DFT (r2SCAN) gives cubic GaMnPtRh (F4̄3m, cubic) a N(E) within ~0.2 eV of EF of 0.285 states/eV per atom, a Fermi velocity averaged over the Fermi surface of 6.866 10⁵ m/s, a spin polarisation near the Fermi level of 38.92 % and a largest local spin magnetic moment μ_spin of 4.035 μB. optPBE-vdW predicts that cubic perovskite BaSiO3 (Pm-3m) has a G_Hill of 123.1 GPa, an E_Hill of 300.3 GPa, an elastic constant C11 of 254.1 GPa, an elastic constant C12 of 141.1 GPa and an elastic constant C44 of 205.8 GPa. DFT (PBEsol) gives rhombohedral CuMg₄Rh₃ (R3̄m, rhombohedral) a bulk elastic modulus of 115 GPa. PBEsol+DMFT gives L12 FePd₃ ((110) plane strained biaxially by +4.5%, remaining dimensions unchanged) a largest paramagnetic-state d-shell local moment at long times of 3.076 μB and a highest instantaneous on-site magnetic moment of the d electrons of 3.163 μB. EAM (force field) predicts that rhombohedral Al₅W (R32, rhombohedral) ([11̄00] axis strained uniaxially by +2.4%) (remark: doubtful: it relaxed to a cell whose proportions differ from the given one's by over 8%; without LO-TO splitting) has a top zone-centre optical mode of 272 1/cm. PET-OMAD-S (machine-learned potential) gives Sn5S3Se2 (C2/m) a V/N of 24.7 Å³ per atom. HSE12s gives IrAgCu3 (Cm) (+2.4% biaxial strain in the (001) plane) a V/N of 14.0 Å³ per atom. hybrid DFT (HSE06) predicts that rhombohedral B₂MgO₆Si (R3̄, rhombohedral) (remark: without LO-TO splitting) has a top zone-centre optical mode of 1286 1/cm.